DFT results

HSE06 gives interstitial W in diamond cubic silicon (#227) (charge +1, spin 1/2, about C3v symmetry, nucleus: Si with 4 Si at 2.35 to 2.37 Å, 5.93 Å from the atom with the most spin, mean of 3 alike) (remark: sensitive to the k-mesh) a ∫(ρ↑ − ρ↓) dV over the atom's Voronoi cell of 0.007 electrons, a l = 0 projected spin population in the atom's PAW sphere of 0.001 electrons and a l = 1 component of the spin population in the atom's PAW sphere of 0.003 electrons.